Task: estimate the r2SCAN+U shifted to the HSE06 gap result for K₂Fe(SO₄)₂·2H₂O in P-1.
Answer: direct absorption onset at α = 1 μm⁻¹ 5.68 eV, calculated energy difference ΔE (absorption onset minus band gap) 1.33 eV, direct absorption onset at α = 10 μm⁻¹ 6.31 eV, direct absorption coefficient at 589 nm 0.00 per μm and ideal solar cell efficiency for a 0.5 μm thick absorber with direct absorption only 0.0 %

Task: estimate the r²SCAN result for Rb₂NaCaF₆ in Fm-3m.
Answer: enthalpy of formation -2.98 eV/atom

Task: estimate the r²SCAN result for PdZn2Al in P63/mmc.
Answer: spectral width of the hyperbolic regime 0.00 eV and average interband contribution to Im(ε) in the 800–2500 nm range 13

Task: estimate the r²SCAN result for Y₂RhIrZn in Imm2.
Answer: imaginary part of the dielectric constant due to interband transitions at 3 eV 15 and imaginary part of the dielectric constant due to interband transitions at 5 eV 6.7